First-principles data

rev-vdW-DF2//r2SCAN+rVV10 run on clean Si(001)-2×1 terminated by a monolayer of Ge, reaction Si (second layer) + Ge (top layer) → Si (top layer) + Ge (second layer) (direct exchange between the top two layers; the two bonded atoms swap places directly, with no adatom or vacancy to help), in-plane supercell area 2.36 nm² (remark: not checked against measurements) finished: activation energy Ea = 1.43 eV, reverse activation energy = 1.06 eV, overall activation energy, largest rise from any state to a later one = 1.45 eV
HSE06-D3(BJ)//r2SCAN+rVV10 run on Si(100)-(2×1), with one F on each dimer atom, etch step (*Si)SiF3 + HCl(g) → *SiH + SiClF3(g) (HCl breaking the last Si-Si back bond; once the site has reacted with 2 F2), 1.18 nm² cell (remark: r2SCAN+rVV10 missed its lab check on barriers) finished: E(TS) − E(adsorbed reactants) = 1.82 eV, TS energy relative to isolated reactants = 1.68 eV, overall energy barrier (largest increase from any state to a subsequent one, including desorption) = 1.82 eV
r2SCAN+rVV10 run on amorphous Si3N4 with 4.3×10¹⁴ cm⁻² NH2 and 4.3×10¹⁴ cm⁻² NH, reaction [C5H7O2]* + Mo(NtBu)2(NMe2)2 → NMe2* + [C5H7O2]Mo(NtBu)2(NMe2) (Mo(NtBu)2(NMe2)2 = bis(tert-butylimido)bis(dimethylamido)molybdenum) at a full inhibitor layer of acetylacetone (enol) (bound by Hacac + NH2* → C5H7O2* + NH3; 3.4 per nm²), in-plane cell area 1.16 nm² (remark: not checked against measurements; crowded by its periodic images; from a constrained structure, not a true saddle; its edge-sharing tetrahedra may be unusually reactive; one patch of a glass that a learned potential made; the slab has a lower form) finished: ETS − EIS, with the adsorbed state as initial state (IS) = 5.56 eV
ωB97M-V//r2SCAN+rVV10 run on methylated a-SiO2 (SiOCH model) with 2.8 Si-CH3 and 1.4 OH per nm², reaction Si(OH)(OtBu)3 → C12H27O4Si* + H* (by O-H scission, opening one of the surface's Si-O bonds; Si(OH)(OtBu)3 = tris(tert-butoxy)(hydroxy)silane), in-plane cell area 1.45 nm² (remark: r2SCAN+rVV10 missed its lab check on barriers; a lower path may exist; one patch of a glass that a learned potential made; the slab may have a lower form) finished: ETS − EIS, with the adsorbed state as initial state (IS) = 1.55 eV, ETS relative to the separated reactants = 0.41 eV
ωB97M-V//r2SCAN+rVV10 run on amorphous HfO2 with 6.7 OH per nm², reaction [C4H9S]* + Hf(OtBu)4 → OtBu* + [C4H9S]Hf(OtBu)3 (Hf(OtBu)4 = tetrakis(tert-butoxo)hafnium) at a full inhibitor layer of butanethiol (bound by BuSH + OH* → C4H9S* + H2O; 3.3 per nm²), 1.19 nm² cell (remark: not checked against measurements; crowded by its periodic images; from a constrained structure, not a true saddle; one patch of a glass that a learned potential made) finished: ETS − EIS, with the adsorbed state as initial state (IS) = 1.64 eV
r2SCAN+rVV10 run on (110) surface of tungsten carrying 3.5 I per nm² on the terrace, etch step *WI + *I → WI2(g) (the W is an adatom, and takes I from the terrace), 1.13 nm² slab cell (remark: not checked against measurements; another form of the site takes a further ligand with no barrier) finished: energy barrier = 0.21 eV, reverse activation barrier relative to the adsorbed products = 0.19 eV
HSE06-D3(BJ)//r2SCAN+rVV10 run on otherwise H-saturated Ge(001)(2×1), reaction GeH3* + H* → GeH2* + H2(g) (elimination from an adsorbed fragment; the group's H leaves with the other site's H) at neighbouring atoms of two dimers in one row (Ge-GeH3 and Ge-H), in-plane supercell area 2.56 nm² (remark: not checked against measurements; no saddle was found) finished: activation energy Ea = 2.21 eV
optB88-vdW//r2SCAN+rVV10 run on Ru(0001) (clean surface), reaction IiPr → C9H15N2* + H* (by C-H scission; IiPr = 1,3-diisopropylimidazol-2-ylidene), in-plane cell area 1.01 nm² (remark: r2SCAN+rVV10 missed its lab check on barriers; crowded by its periodic images) finished: ETS − EIS, with the adsorbed state as initial state (IS) = 0.74 eV, ETS relative to the separated reactants = -1.94 eV
r2SCAN+rVV10 run on clean (110) surface of Mo, reaction SiHMe3 → SiMe3* + H* (dissociative adsorption), in-plane supercell area 1.12 nm² (remark: this method missed its lab check on barriers; no saddle was found) finished: E_act, measured from the start of the reaction coordinate = 0.00 eV
r2SCAN+rVV10 run on organosilicate glass (SiCOH) with one methyl group to three Si (modelled as Si30C10O55H30), reaction Si-CH3 + H2O → Si-OH + CH4 of one molecule with one Si-CH3 bond, at the bond with the lowest transition state found (remark: barely checked against measurements; the glass is a bond-switching model; probably about 0.2 eV too low, to judge by coupled cluster on molecules) finished: E_act with respect to the molecule's most favorable state next to the bond = 1.77 eV